crystal	symmetry	case	method	remark	result	observed
W<sub>3</sub>Nb	Ama2	-	SevenNet-l3i5 (machine-learned potential)	-	mean atomic volume 16.8 Å3/atom	-
LaPdGeN	P4/nmm	-	DFT-PBEsol	-	lowest Γ-point phonon frequency excluding acoustic modes (imaginary reported as negative) 95.99 1/cm; basal-plane ρ<sub>e</sub>-ph at 300 K 38.38 uOhm cm; e-ph resistivity at 300 K (I ∥ c) 30.98 uOhm cm; electron-phonon coupling strength λ 0.400; mean free path l<sub>e</sub> of conduction electrons at 300 K 5.541 nm	-
Sr<sub>3</sub>Ca<sub>3</sub>GeO<sub>8</sub>	C2/m	+3% biaxial strain in the (001) plane	DFT-PBEsol	-	strain energy 17.46 meV/atom; ⟨σ<sub>∥</sub>⟩ (tension positive) 5.733 GPa	-
TiW5Sb2	P-4m2	-	hybrid DFT (HSE06)	without LO-TO splitting	top zone-centre optical mode 317 1/cm	-
L12 CrNi<sub>3</sub>	-	-	HSEsol	-	calculated electronic band gap 0.00 eV	-
Sc<sub>2</sub>SeP	P6<sub>3</sub>/mmc	-	MACE-MPA-0 (machine-learned potential)	-	C44 67.57 GPa; Voigt-Reuss-Hill Poisson ratio ν<sub>VRH</sub> 0.211; longitudinal wave velocity of the polycrystalline aggregate 6.240 km/s; transverse sound velocity v<sub>t</sub> of the polycrystalline aggregate 3.778 km/s; Θ<sub>D</sub> (elastic) 460.0 K	-
Rb<sub>2</sub>MgI<sub>2</sub>Cl<sub>2</sub>	I4/mmm	-	r2SCAN+D3(BJ)-ATM	-	mean atomic volume 38.9 Å3/atom	-
wurtzite BeO	P63mc	-	DFT-PBEsol	without LO-TO splitting	top zone-centre optical mode 871 1/cm	highest zone-centre phonon 1097 cm⁻¹ (bromellite, Raman)
BaHN	Cmcm	-	DFT (r2SCAN)	-	average ε<sub>∞</sub> 4.279; mean long-wavelength refractive index 2.068	-
LaYP<sub>2</sub>	P4/mmm	-	DFT-PBEsol	-	C33 196.8 GPa; C44 38.56 GPa; Voigt-Reuss-Hill Poisson ratio ν<sub>VRH</sub> 0.238; longitudinal wave velocity of the polycrystalline aggregate 5.566 km/s; transverse sound velocity v<sub>t</sub> of the polycrystalline aggregate 3.263 km/s; Θ<sub>D</sub> (elastic) 371.3 K	-
ordered Na<sub>0.5</sub>Li<sub>0.5</sub>InTe<sub>2</sub>	I-4	-	DFT (r2SCAN)	-	lowest Γ-point phonon frequency excluding acoustic modes (imaginary reported as negative) 37.95 1/cm; average ε<sub>∞</sub> 5.969; mean long-wavelength refractive index 2.443	-
Co<sub>5</sub>SbTe<sub>2</sub>	I4/mmm	-	r2SCAN+rVV10	-	DOS within ~0.2 eV of E<sub>F</sub> 0.649 states/eV per atom; G<sub>Hill</sub> 39.08 GPa; E<sub>VRH</sub> 95.08 GPa; C11 180.4 GPa; C12 24.93 GPa; C13 28.93 GPa	-
OsAlO<sub>4</sub>	P2<sub>1</sub>/c	-	hybrid DFT (HSE06)	doubtful	mean atomic volume 9.8 Å3/atom	-
SmIrPt	Imma	-	r2SCAN+SOC	-	DOS within ~0.2 eV of E<sub>F</sub> 1.236 states/eV per atom; largest atomic spin magnetic moment 5.251 μB; maximum magnitude of the site-projected orbital moment 0.609 μB	-
Tl2PdCl3Br	Amm2	-	MACE-MPA-0 (machine-learned potential)	-	lowest Γ-point phonon frequency excluding acoustic modes (imaginary reported as negative) 19.56 1/cm	-
MgTlBi	F-43m	-	hybrid DFT (HSE06)	-	calculated smallest direct gap 0.633 eV	-
Pd5In	P4/mmm	-	PET-OMAD-S (machine-learned potential)	-	lowest Γ-point phonon frequency excluding acoustic modes (imaginary reported as negative) 90.78 1/cm	-
LaPdZnPb₂	I4̄m2	-	PET-OMAD-S (machine-learned potential)	-	E<sub>f</sub> -0.34 eV atom⁻¹	-
FeRu<sub>2</sub>In	R-3m	-	hybrid DFT (HSE06)	-	DOS within ~0.4 eV of E<sub>F</sub> 0.568 states/eV per atom; largest atomic spin magnetic moment 3.625 μB	-
NiCuSn<sub>4</sub>	P4/mmm	+3.6% shear strain between [110] and [001]	SevenNet-0 (machine-learned potential)	without LO-TO splitting	top zone-centre optical mode 137 1/cm	-
BeS	F-43m	on the lattice of BeSe	HLE16	-	average ε<sub>∞</sub> 4.274; mean long-wavelength refractive index 2.067; refractive index difference n<sub>e</sub> − n<sub>o</sub> 0.000	-
La<sub>5</sub>YAu<sub>4</sub>Ag<sub>2</sub>	I4mm	-	r2SCAN+SOC	-	E<sub>f</sub> -0.68 eV atom⁻¹	-
α-SnO	P4/nmm	-3% uniaxial strain along [110]	rVV10	without LO-TO splitting	top zone-centre optical mode 478 1/cm	-
HfTi<sub>2</sub>SiC<sub>4</sub>	P3m1	+1.6% biaxial strain in the (0001) plane	r2SCAN+D3(BJ)-ATM	-	strain energy 5.215 meV/atom; ⟨σ<sub>∥</sub>⟩ (tension positive) 3.959 GPa	-